First-principles data

With r2SCAN, we obtain for zinc diarsenide in Pna21, No. 33 (carriers: holes, per-atom: 0.05) a superconducting temperature with 0.05 holes per atom in r2SCAN of 6.7 K, a superconducting temperature by anisotropic theory with 0.05 holes per atom in r2SCAN of 7.4 K, an electron-phonon coupling λ with 0.05 holes per atom in r2SCAN of 0.78 and a logarithmic mean energy of the phonons that couple with 0.05 holes per atom in r2SCAN of 13.7 meV.
When MoTe2 (Td, Pmn21) is measured, the superconducting temperature is 0.5 K (exfoliated trilayer). Calculations on 3R-molybdenum(IV) telluride in R3m, No. 160 (carriers: holes, per-atom: 0.05) with r2SCAN yield a superconducting temperature with 0.05 holes per atom in r2SCAN of 3.8 K, a superconducting temperature by anisotropic theory with 0.05 holes per atom in r2SCAN of 4.8 K, an electron-phonon coupling λ with 0.05 holes per atom in r2SCAN of 0.92 and a logarithmic mean energy of the phonons that couple with 0.05 holes per atom in r2SCAN of 5.9 meV.